Simulation summary

Calculations on an O atom (bonded to 3 In and 1 Zn; 3.99 Å from the defect) at interstitial H (charge -1; as a hydroxyl; nearest metals In at 2.6 Å, Zn at 2.7 Å, In at 2.7 Å, Ga at 3.0 Å and Ga at 3.1 Å) in InGaZnO4 (amorphous, low density, 4.75 g/cm³) with r2SCAN (remark: such values missed their lab check; a learned potential made the glass; metals trap two of the electrons, and in HSE06 such forms are almost never as stable as charge +1) yield a C_Q(¹⁷O) of 2.91 MHz and a quadrupolar asymmetry parameter η_Q of 0.74.
Calculations on the reaction 1/2 Ni2Si(s) + SiH2Cl2(g) → NiSi(s) + 1/2 SiCl4(g) + H2(g) with rev-vdW-DF2 (remark: not checked against measurements) yield a reaction energy (electronic) of -0.29 eV, a Δ_rG at 200 °C, p_i = 1 bar for every gas of -0.46 eV, a Δ_rG at 300 °C, p_i = 1 bar for every gas of -0.48 eV and a Δ_rG at 400 °C, p_i = 1 bar for every gas of -0.51 eV.
Calculations on atomic C on the Co/Si-terminated CoSi2(110) surface (1.2 C atoms/nm², most stable site) with rev-vdW-DF2 yield a vertical offset of C above the highest atoms of the clean substrate of 0.75 Å, a shortest C–Si distance of 1.82 Å, a shortest C–Co distance of 1.92 Å and an AIM atomic charge q_C of -1.82 e.
Calculations on a Ga atom (bonded to 5 O; 3.50 Å from the defect) (the lower in coupling of 2 such) at an O vacancy (charge 0; the missing O was bonded to 1 In and 2 Ga; nearest metals Ga at 1.5 Å, Ga at 1.5 Å, In at 2.3 Å, Ga at 2.7 Å and Ga at 3.5 Å) in amorphous InGaZnO_x (In/Ga/Zn molar ratio 2/3/1) with LAK on r²SCAN geometries (remark: such values missed their lab check; a learned potential made the glass) yield a C_Q(⁷¹Ga) of -18.1 MHz.
Calculations on gaseous MoCp2F (name: bis(cyclopentadienyl)fluoromolybdenum) with ωB97X-D3(BJ) yield a Hirshfeld charge on Mo of 0.45 e, a partial charge per Cp ligand (Hirshfeld) of -0.06 e, a Hirshfeld charge on F of -0.34 e, a Hirshfeld spin on Mo of 0.73, a Hirshfeld spin population on each cyclopentadienyl ligand of 0.09 and a Hirshfeld spin on F of 0.08.
Calculations on a pair made of a H interstitial defect and Sr incorporated on the Hf sublattice in monoclinic hafnium oxide (space group No. 14) (net spin 1 μB at charge 0 and 0 μB at charge -1) with DD-r²SCAN (remark: one charge is never the lowest (negative U); from an extrapolated curve; such values missed their lab check) yield a reorganization energy in charge state 0, from the optimized geometry of charge state -1 of 1.37 eV and a HR factor, q = 0, starting at the q = -1 geometry of 42.
Calculations on tetragonal (P42/nmc) Hf0.5Zr0.5O2 with Sc on 6.25% of the cation sites and compensating vacancies on 1.56% of the O sites (clamped to the polar phase's (111) plane at 0% biaxial strain, in its own lowest orientation, one quasi-random Hf15Zr15Sc2O63 cell) with r2SCAN (remark: not checked against measurements) yield a shortest pseudocubic lattice parameter of 5.074 Å, an intermediate-length cell edge in the pseudocubic setting of 5.076 Å and a longest pseudocubic lattice constant of 5.196 Å.
With ωB97M-V//r²SCAN+rVV10, we obtain for the reaction N-H* + AlCl3 → N-AlCl2* + HCl (first ligand exchange) on AlN (10-10) surface, NH2:Al = 1:1 and H:N = 1:1 in the top layer, NH2 on Al and H on N (0.93 nm² cell) (remark: not checked against measurements) an E_ads before reaction (negative = bound) of -2.50 eV, an energy of the separated products relative to the separated reactants of -1.06 eV, an E(separated products, best site found) − E(separated reactants) of -1.62 eV, a reaction energy excluding product desorption (separated reactants to adsorbed products) of -2.16 eV and an E_des of the gaseous product of 1.11 eV.
Calculations on Y-doped antipolar orthorhombic Pbca ZrO2 with 6.25% Y on the cation sites and 1.56% charge-compensating O vacancies on the O sites (clamped to the polar phase's (111) plane at -1% biaxial strain, in its own lowest orientation, one quasi-random Zr30Y2O63 cell) with LDA (remark: not checked against measurements) yield a shortest pseudocubic lattice parameter of 4.989 Å, an intermediate-length cell edge in the pseudocubic setting of 5.044 Å and a longest pseudocubic lattice constant of 5.198 Å.
With ωB97M-V//ωB97X-D3(BJ), we obtain for the complex of Al(C2H5)Cl2 with Al(C2H5)2Cl formed when AlCl3 and Al(C2H5)3 exchange ligands in the gas phase (singlet) (remark: not checked against measurements) a ΔH_298 with respect to the isolated reactants of -168.0 kJ/mol.
Calculations on the wet-etch step in which aqueous H3O⁺ breaks the Si-Br bond of SiH(SiH3)2-Br (a model cluster for silicon previously etched with a halogen) by acid hydrolysis (3 further explicit waters, etchant at 1 mol/L, associative path) with B3LYP-D4/C-PCM (remark: this method missed its lab check; probably too high, as the hydronium must stay beside the bond) yield a Gibbs free energy rise ΔG (25 °C, between the two barrier-defining points of ωB97M-V) of 65.7 kJ/mol.
With B2GP-PLYP-D3(BJ)//ωB97X-D3(BJ), we obtain for the gas-phase dissociation SiH2(NEtMe) → SiH2 + NEtMe (remark: not checked against measurements) a bond strength (BDE, 0 K) of 3.02 eV.
Calculations on MoF6 adsorbate on β-phase Si3N4(0001) with 6.0 F and 6.0 NH per nm² (coverage 0.67 per nm², intact) with r²SCAN+rVV10 (remark: the gap nearly closes, so it's sensitive to the cell and method) yield a Bader charge on the adsorbate (net, positive for electron loss) of -0.07 e and a shift in the local vacuum level above the surface upon adsorption of 0.06 eV.
Calculations on TiPdSi (space group No. 62) (r2SCAN structure, axes b < a < c) with LAK yield an areal ballistic conductance for transport normal to the (001) plane of 0.0686 ×10¹⁵ S/m², an areal ballistic conductance for transport normal to the (100) plane of 0.0635 ×10¹⁵ S/m², an areal ballistic conductance for transport normal to the (010) plane of 0.0765 ×10¹⁵ S/m², an areal ballistic conductance for transport normal to the (110) plane of 0.0753 ×10¹⁵ S/m², an areal ballistic conductance for transport normal to the (101) plane of 0.0633 ×10¹⁵ S/m² and an areal ballistic conductance for transport normal to the (011) plane of 0.0751 ×10¹⁵ S/m².
With HSE06, we obtain for an O vacancy with added H and F near the interface of amorphous SiO2 on amorphous InGaZnO4 (5.6 Å into the amorphous SiO2 from interface 1) (remark: one site in one model; one charge is only metastable; this method missed its lab check) a (+2/0) charge transition level above the VBM of amorphous InGaZnO4 of 3.77 eV.
With ωB97M-V without VV10//ωB97X-D3(BJ), we obtain for gaseous RuCl3(OH) (name: trichloro(hydroxo)ruthenium) (remark: not checked against measurements) a mean static electronic polarisability of 13.4 Å³.